Y2GaSi2 (100) (space group Immm, orthorhombic), 8.0 Å thick film by HISS → theoretical bandgap 0.00 eV
Ca2TiPt3Si4 (space group P-4m2, tetragonal), neutral missing silicon atom (site 1 of 3), supercell of 40 atoms by r2SCAN → mean outward relaxation of the nearest neighbours around the defect 0.030 Å, maximum change in position of a host atom 0.079 Å